Computed values

Calculations on the gas-phase reaction AlCl2(NMe2) → AlHCl2 + MeN=CH2 with transition-state theory on ωB97M(2)//PBE0-D3(BJ) (remark: not checked against measurements; the saddle lies below the separated products) yield a log10 of the high-pressure rate constant in s⁻¹ (200 °C) of -5.5, a log10 of the high-pressure rate constant in s⁻¹ (300 °C) of -2.2 and a log10 of the high-pressure rate constant in s⁻¹ (400 °C) of 0.2. With transition-state theory on r²SCAN-D4//PBE0-D3(BJ), we obtain for the gas-phase reaction GaH2(NiPr2) → GaH2(NHiPr) + propene (remark: not checked against measurements) a log10 of the high-pressure rate constant in s⁻¹ (200 °C) of -17.1, a log10 of the high-pressure rate constant in s⁻¹ (300 °C) of -11.7 and a log10 of the high-pressure rate constant in s⁻¹ (400 °C) of -7.9. With transition-state theory on ωB97M(2)//PBE0-D3(BJ), we obtain for the gas-phase reaction AlH2(SiH3) → AlH + SiH4 (remark: not checked against measurements) a log10 of the high-pressure rate constant in s⁻¹ (200 °C) of -8.2, a log10 of the high-pressure rate constant in s⁻¹ (300 °C) of -4.7 and a log10 of the high-pressure rate constant in s⁻¹ (400 °C) of -2.1. With transition-state theory on CCSD(T)//PBE0-D3(BJ), we obtain for the gas-phase reaction AlCl2(NHtBu) → AlCl2(NH2) + Me2C=CH2 (remark: not checked against measurements) a log10 of the high-pressure rate constant in s⁻¹ (200 °C) of -20.2, a log10 of the high-pressure rate constant in s⁻¹ (300 °C) of -14.1 and a log10 of the high-pressure rate constant in s⁻¹ (400 °C) of -9.9. Calculations on the gas-phase reaction SeH(NEtMe) → Se + HNEtMe with transition-state theory on ωB97M-V//PBE0-D3(BJ) (remark: not checked against measurements; the products need a change of spin) yield a log10 of the high-pressure rate constant in s⁻¹ (200 °C) of -2.8, a log10 of the high-pressure rate constant in s⁻¹ (300 °C) of 0.0 and a log10 of the high-pressure rate constant in s⁻¹ (400 °C) of 1.9. Calculations on the gas-phase reaction GaH2(OEt) → GaH3 + MeCHO with transition-state theory on PBE0-D3(BJ) (remark: not checked against measurements; the saddle lies below the separated products) yield a log10 of the high-pressure rate constant in s⁻¹ (200 °C) of -0.4, a log10 of the high-pressure rate constant in s⁻¹ (300 °C) of 2.0 and a log10 of the high-pressure rate constant in s⁻¹ (400 °C) of 3.7. Calculations on the gas-phase reaction TeHEt → TeH2 + C2H4 with transition-state theory on PBE0-D3(BJ) (remark: not checked against measurements) yield a log10 of the high-pressure rate constant in s⁻¹ (200 °C) of -8.5, a log10 of the high-pressure rate constant in s⁻¹ (300 °C) of -4.5 and a log10 of the high-pressure rate constant in s⁻¹ (400 °C) of -1.7. With transition-state theory on r²SCAN-D4//PBE0-D3(BJ), we obtain for the gas-phase reaction Ti(vinyl)(OMe)3 → TiH(OMe)3 + C2H2 (remark: not checked against measurements) a log10 of the high-pressure rate constant in s⁻¹ (200 °C) of -9.8, a log10 of the high-pressure rate constant in s⁻¹ (300 °C) of -5.7 and a log10 of the high-pressure rate constant in s⁻¹ (400 °C) of -2.7. Calculations on the gas-phase reaction TiEt(NMe2)3 → TiH(NMe2)3 + C2H4 with transition-state theory on ωB97M-V//PBE0-D3(BJ) (remark: not checked against measurements) yield a log10 of the high-pressure rate constant in s⁻¹ (200 °C) of -5.3, a log10 of the high-pressure rate constant in s⁻¹ (300 °C) of -2.1 and a log10 of the high-pressure rate constant in s⁻¹ (400 °C) of 0.1. Calculations on the gas-phase reaction Mg(nPr)2 → MgH(nPr) + propene with transition-state theory on ωB97M-V//PBE0-D3(BJ) (remark: not checked against measurements) yield a log10 of the high-pressure rate constant in s⁻¹ (200 °C) of -1.5, a log10 of the high-pressure rate constant in s⁻¹ (300 °C) of 1.1 and a log10 of the high-pressure rate constant in s⁻¹ (400 °C) of 3.0. With transition-state theory on PBE0-D3(BJ), we obtain for the gas-phase reaction La(OMe)3 → LaH(OMe)2 + HCHO (remark: not checked against measurements; the saddle lies below the separated products; a lower saddle may have been missed) a log10 of the high-pressure rate constant in s⁻¹ (200 °C) of -12.3, a log10 of the high-pressure rate constant in s⁻¹ (300 °C) of -6.9 and a log10 of the high-pressure rate constant in s⁻¹ (400 °C) of -3.1. With transition-state theory on ωB97M(2)//PBE0-D3(BJ), we obtain for the gas-phase reaction ZnMe(OiPr) → ZnHMe + Me2CO (remark: not checked against measurements) a log10 of the high-pressure rate constant in s⁻¹ (200 °C) of -2.5, a log10 of the high-pressure rate constant in s⁻¹ (300 °C) of 0.3 and a log10 of the high-pressure rate constant in s⁻¹ (400 °C) of 2.3. With transition-state theory on ωB97M(2)//PBE0-D3(BJ), we obtain for the gas-phase reaction Ag(NEtMe) → AgH + MeN=CHMe (remark: not checked against measurements) a log10 of the high-pressure rate constant in s⁻¹ (200 °C) of -3.0, a log10 of the high-pressure rate constant in s⁻¹ (300 °C) of -0.1 and a log10 of the high-pressure rate constant in s⁻¹ (400 °C) of 1.9. Calculations on the gas-phase reaction SiH3(vinyl) → SiH4 + C2H2 with transition-state theory on CCSD(T)//PBE0-D3(BJ) (remark: not checked against measurements) yield a log10 of the high-pressure rate constant in s⁻¹ (200 °C) of -30.1, a log10 of the high-pressure rate constant in s⁻¹ (300 °C) of -22.4 and a log10 of the high-pressure rate constant in s⁻¹ (400 °C) of -17.0. Calculations on the gas-phase reaction Ti(MeCp)(NMe2)3 → Ti(MeCp)H(NMe2)2 + MeN=CH2 with transition-state theory on CCSD(T)//PBE0-D3(BJ) (remark: not checked against measurements) yield a log10 of the high-pressure rate constant in s⁻¹ (200 °C) of -11.4, a log10 of the high-pressure rate constant in s⁻¹ (300 °C) of -7.3 and a log10 of the high-pressure rate constant in s⁻¹ (400 °C) of -4.3. Calculations on the gas-phase reaction Si(vinyl)(NMe2)3 → SiH(NMe2)3 + C2H2 with transition-state theory on PBE0-D3(BJ) (remark: not checked against measurements) yield a log10 of the high-pressure rate constant in s⁻¹ (200 °C) of -26.7, a log10 of the high-pressure rate constant in s⁻¹ (300 °C) of -19.6 and a log10 of the high-pressure rate constant in s⁻¹ (400 °C) of -14.6. Calculations on the gas-phase reaction InH2(nPr) → InH3 + propene with transition-state theory on ωB97M(2)//PBE0-D3(BJ) (remark: not checked against measurements) yield a log10 of the high-pressure rate constant in s⁻¹ (200 °C) of -2.7, a log10 of the high-pressure rate constant in s⁻¹ (300 °C) of 0.0 and a log10 of the high-pressure rate constant in s⁻¹ (400 °C) of 2.0. With transition-state theory on ωB97M-V//PBE0-D3(BJ), we obtain for the gas-phase reaction Ga(NEt2) → Ga(NHEt) + C2H4 (remark: not checked against measurements; a lower saddle may have been missed) a log10 of the high-pressure rate constant in s⁻¹ (200 °C) of -17.3, a log10 of the high-pressure rate constant in s⁻¹ (300 °C) of -11.9 and a log10 of the high-pressure rate constant in s⁻¹ (400 °C) of -8.1. Calculations on the gas-phase reaction Al(iPr)Cl2 → AlHCl2 + propene with transition-state theory on ωB97M-V//PBE0-D3(BJ) (remark: not checked against measurements) yield a log10 of the high-pressure rate constant in s⁻¹ (200 °C) of -4.1, a log10 of the high-pressure rate constant in s⁻¹ (300 °C) of -1.2 and a log10 of the high-pressure rate constant in s⁻¹ (400 °C) of 0.9. With transition-state theory on CCSD(T)//PBE0-D3(BJ), we obtain for the gas-phase reaction Bi(NHMe)3 → BiH(NHMe)2 + HN=CH2 (remark: not checked against measurements) a log10 of the high-pressure rate constant in s⁻¹ (200 °C) of -7.5, a log10 of the high-pressure rate constant in s⁻¹ (300 °C) of -3.9 and a log10 of the high-pressure rate constant in s⁻¹ (400 °C) of -1.4. Calculations on the gas-phase reaction BMe2Et → BHMe2 + C2H4 with transition-state theory on PBE0-D3(BJ)//ωB97M-V (remark: not checked against measurements; the saddle lies below the separated products) yield a log10 of the high-pressure rate constant in s⁻¹ (200 °C) of -4.1, a log10 of the high-pressure rate constant in s⁻¹ (300 °C) of -1.2 and a log10 of the high-pressure rate constant in s⁻¹ (400 °C) of 0.8. Calculations on the gas-phase reaction SiMe3(OtBu) → SiMe3(OH) + Me2C=CH2 with transition-state theory on CCSD(T)//PBE0-D3(BJ) (remark: not checked against measurements) yield a log10 of the high-pressure rate constant in s⁻¹ (200 °C) of -13.4, a log10 of the high-pressure rate constant in s⁻¹ (300 °C) of -8.6 and a log10 of the high-pressure rate constant in s⁻¹ (400 °C) of -5.2. Calculations on the gas-phase reaction Ta(NEt)(OiPr)3 → Ta(NEt)(OH)(OiPr)2 + propene with transition-state theory on ωB97M-V//PBE0-D3(BJ) (remark: not checked against measurements) yield a log10 of the high-pressure rate constant in s⁻¹ (200 °C) of -14.7, a log10 of the high-pressure rate constant in s⁻¹ (300 °C) of -9.6 and a log10 of the high-pressure rate constant in s⁻¹ (400 °C) of -6.1. Calculations on the gas-phase reaction ZnH(OiPr) → ZnH(OH) + propene with transition-state theory on r²SCAN-D4//PBE0-D3(BJ) (remark: not checked against measurements) yield a log10 of the high-pressure rate constant in s⁻¹ (200 °C) of -12.4, a log10 of the high-pressure rate constant in s⁻¹ (300 °C) of -7.8 and a log10 of the high-pressure rate constant in s⁻¹ (400 °C) of -4.5. With transition-state theory on r²SCAN-D4//PBE0-D3(BJ), we obtain for the gas-phase reaction W(OMe)5 → WH(OMe)4 + HCHO (remark: not checked against measurements; the saddle lies below the separated products; the functionals disagree widely) a log10 of the high-pressure rate constant in s⁻¹ (200 °C) of -4.3, a log10 of the high-pressure rate constant in s⁻¹ (300 °C) of -1.3 and a log10 of the high-pressure rate constant in s⁻¹ (400 °C) of 0.8. With transition-state theory on ωB97M-V//PBE0-D3(BJ), we obtain for the gas-phase reaction V(NEt2)4 → VH(NEt2)3 + EtN=CHMe (remark: not checked against measurements) a log10 of the high-pressure rate constant in s⁻¹ (200 °C) of -9.4, a log10 of the high-pressure rate constant in s⁻¹ (300 °C) of -5.5 and a log10 of the high-pressure rate constant in s⁻¹ (400 °C) of -2.7. With transition-state theory on CCSD(T)//PBE0-D3(BJ), we obtain for the gas-phase reaction Si(OMe)3(StBu) → Si(OMe)3(SH) + Me2C=CH2 (remark: not checked against measurements) a log10 of the high-pressure rate constant in s⁻¹ (200 °C) of -10.6, a log10 of the high-pressure rate constant in s⁻¹ (300 °C) of -6.3 and a log10 of the high-pressure rate constant in s⁻¹ (400 °C) of -3.2. Calculations on the gas-phase reaction Mo(OiPr)5 → MoH(OiPr)4 + Me2CO with transition-state theory on ωB97M(2)//PBE0-D3(BJ) (remark: not checked against measurements; the saddle lies below the separated products) yield a log10 of the high-pressure rate constant in s⁻¹ (200 °C) of -4.6, a log10 of the high-pressure rate constant in s⁻¹ (300 °C) of -1.5 and a log10 of the high-pressure rate constant in s⁻¹ (400 °C) of 0.7. Calculations on the gas-phase reaction S(OEt)2 → S(OH)(OEt) + C2H4 with transition-state theory on CCSD(T)//ωB97M-V (remark: not checked against measurements) yield a log10 of the high-pressure rate constant in s⁻¹ (200 °C) of -13.1, a log10 of the high-pressure rate constant in s⁻¹ (300 °C) of -8.4 and a log10 of the high-pressure rate constant in s⁻¹ (400 °C) of -5.0. Calculations on the gas-phase reaction Ge(OEt)2 → GeH(OEt) + MeCHO with transition-state theory on r²SCAN-D4//ωB97M-V (remark: not checked against measurements; the saddle lies below the separated products) yield a log10 of the high-pressure rate constant in s⁻¹ (200 °C) of -1.5, a log10 of the high-pressure rate constant in s⁻¹ (300 °C) of 1.1 and a log10 of the high-pressure rate constant in s⁻¹ (400 °C) of 3.0. With transition-state theory on PBE0-D3(BJ), we obtain for the gas-phase reaction SnH3Et → SnH2 + C2H6 (remark: not checked against measurements) a log10 of the high-pressure rate constant in s⁻¹ (200 °C) of -10.1, a log10 of the high-pressure rate constant in s⁻¹ (300 °C) of -5.9 and a log10 of the high-pressure rate constant in s⁻¹ (400 °C) of -3.0. With transition-state theory on ωB97M-V//PBE0-D3(BJ), we obtain for the gas-phase reaction Ti(iPr)4 → TiH(iPr)3 + propene (remark: not checked against measurements) a log10 of the high-pressure rate constant in s⁻¹ (200 °C) of -0.2, a log10 of the high-pressure rate constant in s⁻¹ (300 °C) of 2.1 and a log10 of the high-pressure rate constant in s⁻¹ (400 °C) of 3.8.